Simulation summary

Compound  Space group  Case  Functional  Result
monoclinic W₃Si₅C₈  Cm  -  r2SCAN  electronic density of states near the Fermi level (within about 0.4 eV) 0.197 states/eV per atom
NbMo₂Se₆  -  2D sheet  HSE06  electron affinity χ 5.2 eV
YRhAl4Ge2  R-3m  -  PBEsol  electronic density of states near the Fermi level (within about 0.2 eV) 0.267 states/eV per atom; Voigt–Reuss–Hill shear modulus 50.82 GPa; Young's modulus (Voigt–Reuss–Hill average) 129.2 GPa; elastic modulus C11 161.6 GPa; elastic modulus C12 71.49 GPa; elastic modulus C13 55.37 GPa
monoclinic CuBSSe (010)  Cc  film thickness 10.8 Å  PBEsol  ionisation energy 5.2 eV
hexagonal Ca₅Ir₃O₁₂  P6̄2m  -  HSE06  electronic density of states near the Fermi level (within about 0.4 eV) 0.286 states/eV per atom
Pt4Se7Te  P3m1  -  rev-vdW-DF2  electronic density of states near the Fermi level (within about 0.4 eV) 0.329 states/eV per atom
Sr3Co2O4Cl2  -  (101) film, about 8 Å thick, with Mn for the outermost Co  GAM  electronic density of states near the Fermi level (within about 0.2 eV) 0.362 states/eV per atom; spin polarization near the Fermi level -80.81 %; max. atomic spin moment ms 4.310 Bohr magnetons
RbNa4I5  C2/m  (110) surface, 8.8 Å film  r2SCAN+rVV10  specific surface energy 0.3 J m-2